First-principles data

When the (111) surface of Ir5Sn7 (space group I4mm) is calculated with r2SCAN, the surface formation energy is 1.17 J m-2.
We ran r2SCAN on SrSi4O9 (10-10) (space group P321, No. 150) and found that its surface formation energy is 1.35 J m-2.
We ran r2SCAN+rVV10 on Ta3NbS6 (0001) (space group P6322, No. 182) (remark: may be polar) and found that its surface formation energy is 1.50 J m-2.
We ran r2SCAN on Y3NiAl3TiO12 (110) (space group Ia-3, No. 206) and found that its surface formation energy is 1.73 J m-2.
When dinickel germanide (11-20) (space group P63/mmc, No. 194) (no spin) is calculated with r2SCAN, the surface formation energy is 1.44 J m-2.
When the (10-10) surface of SF6 (space group P-3m1) is calculated with r2SCAN+rVV10, the surface formation energy is 0.11 J m-2.
When RbNbTeO6 (103) (space group Imma, No. 74) is calculated with r2SCAN (remark: may be polar), the surface formation energy is 1.13 J m-2.
We ran r2SCAN+rVV10 on KBaRh3PtBi4 (011) (space group P-1, No. 2) and found that its surface formation energy is 0.84 J m-2.
We ran r2SCAN+rVV10 on NaMg2InTe4 (103) (space group I-42m, No. 121) and found that its surface formation energy is 0.49 J m-2.
We ran r2SCAN on MgZr2Cu2 (001) (space group P4/mbm, No. 127) and found that its surface formation energy is 1.73 J m-2.
When the (01-15) surface of Mg12Zn3GaSe16 (space group R3m) is calculated with r2SCAN (remark: may be polar), the surface formation energy is 0.62 J m-2.
When the (100) surface of CsFeSiO4 (space group Pna21) is calculated with r2SCAN+U (remark: may be polar), the surface formation energy is 0.95 J m-2.